compound & system & functional & remark & ΔE$_{min}$ of the bound states found relative to the separated reactants [eV] \\
\hline
GaF$_{3}$(01$\bar{1}$2) at its fivefold site & ligand transfer F* + AlCl3 → Cl* + AlFCl2, which hands Cl to a top Ga atom (originally bonded to 5 F), surface unit cell of 2.01 nm² & HSE06-D3(BJ)//r2SCAN+rVV10 & not checked against measurements & -2.98 \\